DFT results

DFT (r2SCAN) gives PdNiLa2 (P2_1/m) a plasma frequency of 4.30 eV, a rms Fermi velocity of 4.80 ×10⁵ m/s, a resistivity times mean free path of 13.4 ×10⁻¹⁶ Ω m², a lowest plasma frequency of 3.70 eV, a highest plasma frequency of 5.02 eV and a resistivity times mean free path along best axis of 9.86 ×10⁻¹⁶ Ω m².